According to r2SCAN meta-GGA, the (100) orthorhombic Ni6SnSb surface (space group Pmm2, orthorhombic) (non-spin-polarized) has a surface energy of 1.44 J/m2.